{"compound": "C2H2 adsorbate on W(110)", "method": "r²SCAN+rVV10//rev-vdW-DF2", "remark": "the same calculation in rev-vdW-DF2 missed its lab check on binding energies", "G_ads (harmonic), 10 Pa, 200 °C [eV]": -3.75, "G_ads (harmonic), 10 Pa, 300 °C [eV]": -3.49, "G_ads (harmonic), 10 Pa, 400 °C [eV]": -3.23}
{"compound": "Rh(111) (fcc)/RuSi(110) (CsCl-type) contact", "system": "listed from the bottom up, matched at 15:8 surface cells, strained by up to 1.1%, close-packed rows parallel", "method": "r²SCAN", "remark": "an idealized interface", "Q_Bader/A of the lower Rh [e/nm²]": -2.9, "net Bader charge per unit area on the top RuSi [e/nm²]": 2.9}
{"compound": "β-Si3N4(0001) surface terminated with 6.0 NH2 and 6.0 NH per nm²", "system": "band of the rock of CH2 bonded to C and Si (mixed with the bend of NH bonded to two Si; rock of CH2 bonded to two C; the lower in wavenumber of 2 such; one mode per cell) at the reacting site after the step N-H* + Si(nPr)Cl3 → N-Si(nPr)Cl2* + HCl, 1.5 nm² cell", "method": "r²SCAN+rVV10", "remark": "the product may have lower forms; less sure, as it couples to atoms that were held", "contribution of the assigned motion to the band [%]": 42}
{"compound": "Al_Nb defect 2.2 Å below the Nb(110) surface", "method": "BEEF-vdW on rescaled rev-vdW-DF2 geometries", "remark": "the same calculation in rev-vdW-DF2 missed its lab check on pure metals", "substitutional energy of Al at the Nb site (μ_Al and μ_Nb from the pure solids) [eV]": -0.44, "E_seg (vs. equivalent site 4.6 Å deep, negative when this site is preferred) [eV]": 0.26}
{"compound": "the reaction NiCl2* + SiCl3* → NiCl* + SiCl4* on Ni-terminated δ-Ni2Si(100) (axes b < a < c)", "method": "rev-vdW-DF2", "remark": "this method missed its lab check; further bonds break past the saddle", "activation energy relative to the separately adsorbed reactants [eV]": 1.12}
{"compound": "appearance of I⁺ from gaseous CFClI2 under electron impact (co-products: CFClI + 2 e⁻)", "method": "ωB97M-V//ωB97X-D3(BJ)", "Eth (thermochemical, 0 K) [eV]": 12.11}
{"compound": "Sn:HfO2 in the antipolar Pbca phase, 37.5 cation% Sn", "system": "stress-free, one quasi-random Hf20Sn12O64 cell", "method": "GGA-PBEsol", "remark": "not checked against measurements; the monoclinic phase is strongly distorted", "relative energy with respect to the monoclinic phase [meV per formula unit]": 47.6}
{"compound": "gas-phase reaction TaCl4(OEt) → TaCl3(OEt) + Cl", "method": "r²SCAN-D4//PBE0-D3(BJ)", "reaction enthalpy for bond cleavage at 298 K [kJ/mol]": 389.0}
{"compound": "abstraction ZrF4(g) + SiH3(g) → ZrF3(g) + SiH3F(g)", "method": "PBE0-D3(BJ)//ωB97X-D3(BJ)", "remark": "the same calculation in ωB97M-V missed its lab check on transition metals' reaction enthalpies", "ΔrH(298 K) [kJ/mol]": 31.3}
{"compound": "SiH3N(CH3)2/Al(111) (clean surface)", "system": "coverage 0.91 per nm², intact", "method": "r²SCAN+rVV10", "remark": "some Bader basins are ill defined", "Bader charge on the adsorbate (net, positive for electron loss) [e]": -0.14}
{"compound": "cobalt monoaluminide", "space_group": "#221", "system": "slip on (100) with slip vector [001]", "method": "r²SCAN", "remark": "not checked against measurements", "unstable stacking energy, atoms relaxed only perpendicular to the fault plane [mJ/m²]": 2517, "normalised shear displacement at the peak of the γ-line, out-of-plane relaxation only": 0.5, "ideal shear strength (atoms relaxed only normal to the slip plane) [GPa]": 30.27}
{"compound": "SiO2(0001) (α-quartz) with a surface hydroxyl density of 9.7 nm⁻² in the form of geminal silanols", "system": "etch step (*O)2Si(OH)2 + SF4(g) → (*O)2SiF(OH) + SF3(OH)(g) (SF4 replacing OH), 1.44 nm² cell", "method": "ωB97M-V//r²SCAN+rVV10", "remark": "r2SCAN+rVV10 missed its lab check on barriers", "activation barrier relative to the adsorbed state [eV]": 1.01, "transition-state energy vs. reactants at infinite separation [eV]": 0.71, "activation energy of the reverse reaction, measured from the adsorbed products [eV]": 0.94, "effective barrier including desorption, defined as the largest rise from any state to a later state [eV]": 1.01}
{"compound": "4H-carborundum", "system": "substitutional B on the C site, 4H polytype, charge +1, spin 1, on the quasi-cubic site of C, about Cs symmetry, nucleus: Si with 4 C at 1.88 to 1.90 Å, 3.21 Å from the atom with the most spin", "method": "DD-PBE0 on HSE06 geometries", "remark": "the ground state is unsure", "Voronoi atomic spin population ρ [electrons]": 0.009}
{"compound": "FE o-phase ZrO2 (Pca2_1) containing clusters of adjacent substitutional La atoms (12.5% of cations) and compensating O vacancies (3.12% of O sites)", "system": "stress-free, Zr28La4O62 cell, uniform polarization reversal through the tetragonal structure", "method": "HSE06 on r²SCAN+rVV10 geometries", "remark": "not checked against measurements; the polar phase is strongly distorted; the tetragonal structure is distorted; the reversed state isn't stable", "barrier toward the tetragonal phase [meV per formula unit]": 9.2}
{"compound": "Mg2Ni3Si Laves phase", "method": "RPBE + Boltzmann transport", "remark": "the same calculation in r2SCAN missed its lab check", "a-axis phonon-limited resistivity at 295 K [micro-ohm cm]": 26.9, "phonon-limited electrical resistivity along c at 295 K [micro-ohm cm]": 7.45, "directionally averaged electron-phonon resistivity at 295 K [micro-ohm cm]": 14.4}
{"compound": "diamond cubic elemental silicon", "space_group": "#227", "system": "Fe substitutional, charge -1, spin 5/2, about Td symmetry, nucleus: Si with 4 Si at 2.35 to 2.36 Å, 7.7 Å from the atom with the most spin, mean of 12 alike", "method": "DD-PBE0 on HSE06 geometries", "remark": "the isotropic part lacks core polarization", "²⁹Si Fermi contact term [MHz]": -1.09, "A_dip(²⁹Si) (A∥ = A_iso + 2A_dip) [MHz]": -0.24}
{"compound": "reaction Rh(acac)(cod)(g) + 63/2 O3(g) → Rh(s) + 11 CO2(g) + 2 CO(g) + 63/2 O2(g) + 19/2 H2O(g)", "system": "acac: acetylacetonate, cod: 1,5-cyclooctadiene", "method": "CCSD(T) with measured sublimation enthalpies", "ΔHr at 298 K [eV]": -115.38}
{"compound": "wurtzite AlN with Lu on 8.33% of the cation sites", "system": "(0001) film at -3% biaxial strain, one quasi-random Al44Lu4N48 cell", "method": "GGA-PBEsol", "remark": "not checked against measurements", "longitudinal bulk acoustic wave velocity along the c axis, open circuit [km/s]": 9.67}
{"compound": "bare Cu(100)", "system": "ordered monolayer of the phosphonic acid C18H39O3P (R-PO(OH)2 → RPO3H* + ½ H2, R = octadecyl)", "method": "optB88-vdW on rev-vdW-DF2 geometries", "remark": "not checked against measurements; a small difference, which magnifies errors", "energy change per molecule added on taking the packing density from 3.94 to 4.51 per nm² (negative if energy is released) [eV]": -5.1}
{"compound": "gas-phase reaction HCl + Si(NH2)4 → NH3 + SiCl(NH2)3", "system": "second reactant: a molecular model of an amino group; surface modeled: silicon nitride", "method": "transition-state theory with Eckart tunneling on PW6B95-D3(BJ)//ωB97X-D3(BJ)", "remark": "not checked against measurements; overstated, as the saddle lies below the reactants", "log10 k_HPL at 100 °C (k in cm³/molecule/s)": -10.9, "log10 k_HPL at 200 °C (k in cm³/molecule/s)": -11.4, "log10 k_HPL at 300 °C (k in cm³/molecule/s)": -11.7, "log10 k_HPL at 400 °C (k in cm³/molecule/s)": -11.9}
{"compound": "dmap adsorbed on Al-terminated θ-CuAl2(001)", "system": "dmap: 1-dimethylamino-2-propoxide", "method": "r²SCAN+rVV10//rev-vdW-DF2", "remark": "the same calculation in rev-vdW-DF2 missed its lab check", "E_f (vs. CH4(g), H2O(g), NH3(g), H2(g)) [eV]": 2.34}
{"compound": "Br adsorbed on clean Mo(110), coverage 4.8 nm⁻²", "system": "reaction HBr(g) → Br(surface) + 1/2 H2(g), 0.84 nm² cell", "method": "r²SCAN+rVV10", "remark": "this method missed its lab check", "mean ΔE_rxn from zero up to this coverage [eV]": -2.55}
{"compound": "the gas-phase reaction Pb(NMe2)4 → PbH(NMe2)3 + MeN=CH2", "method": "transition-state theory on PBE0-D3(BJ)", "remark": "not checked against measurements", "decadic logarithm of k∞ in s⁻¹ at a temperature of 200 °C": 1.3, "decadic logarithm of k∞ in s⁻¹ at a temperature of 300 °C": 3.7, "decadic logarithm of k∞ in s⁻¹ at a temperature of 400 °C": 5.4}
{"compound": "gas-phase reaction AlH3(NEtMe2) + HF → AlH2F(NEtMe2) + H2", "method": "r²SCAN-D4//PBE0-D3(BJ)", "remark": "not checked against measurements; the reactants first form a complex; the barrier from the reactants' complex may be much higher", "HTS − ΣH(separated reactants) at 298 K, one step [kJ/mol]": -18.5}
{"compound": "product complex of the gas-phase silylation Nb((CH3)3CN)(N(CH3)2)3 + Si2H6 → Nb((CH3)3CN)(N(CH3)2)2(SiH3) + SiH3N(CH3)2", "system": "singlet", "method": "ωB97X-D3(BJ)", "separation of the silicon and nitrogen atoms between which the reaction forms a bond [Å]": 1.79, "silicon-nitrogen bond order from Mayer analysis for the bond that the reaction forms": 0.86}
{"compound": "gaseous SnH3(OH)", "system": "name: trihydrido(hydroxo)tin", "method": "CCSD(T)//ωB97X-D3(BJ)", "remark": "not checked against measurements", "vertical ionization energy [eV]": 10.88, "adiabatic ionisation potential (AIP) [eV]": 10.36}
{"compound": "MoP", "space_group": "P-6m2", "system": "WC-type structure, in tension along [2-1-10], other stresses relaxed", "method": "r²SCAN", "small-strain Young's modulus [GPa]": 302}
{"compound": "wurtzite gallium mononitride", "system": "H in an interstitial position, charge +1, no free-carrier scattering, 1e20 defects/cm³, averaged over directions", "method": "r²SCAN + T-matrix and Boltzmann transport", "remark": "this method missed its lab check on dopants that give free carriers; the defect's scattering is probably a little low; rough, as an atom is too loosely held to be harmonic", "κL reduction at 300 K [%]": 58, "added lattice thermal resistivity Δ(1/κL) at 300 K [m K/kW]": 5.8}
{"compound": "Ti(CH2)(CH3)* → Ti(CH3)* + CH2* on the Si-terminated C49-TiSi2(021) surface (a < c < b)", "method": "RPBE//rev-vdW-DF2", "reaction barrier measured from the adsorbed reactant [eV]": 0.76}
{"compound": "platinum monosilicide", "space_group": "#62", "system": "antisite mixing between the sublattices, long-range order parameter 0.90, where 1 is ordered and 0 random", "method": "GGA-PBEsol", "remark": "the perfect host distorts too", "closest Pt···Pt contact [Å]": 2.62, "smallest separation between any platinum atom and its nearest silicon neighbour [Å]": 2.30, "closest Si···Si contact [Å]": 2.29}
{"compound": "one W atom on free-standing monolayer h-BN with a 21.8° tilt boundary of pentagons and heptagons, with B-B bonds", "system": "at the transition state for passing through", "method": "r²SCAN+rVV10", "energy cost of deforming the sheet [eV]": 6.57}
{"compound": "a-In–Ga–Zn–O with cation ratio In:Ga:Zn = 2:2:1", "system": "Ga atom (bonded to 4 O; 2.34 Å from the defect) at interstitial H (charge -1; as a hydroxyl; nearest metals Ga at 2.3 Å, In at 2.7 Å, Ga at 2.9 Å, In at 2.9 Å and Ga at 2.9 Å)", "method": "HSE06 on r²SCAN geometries", "remark": "such values missed their lab check; a learned potential made the glass; metals trap two of the electrons, and in HSE06 such forms are almost never as stable as charge +1", "⁷¹Ga quadrupole coupling constant (C_Q) [MHz]": 15.8}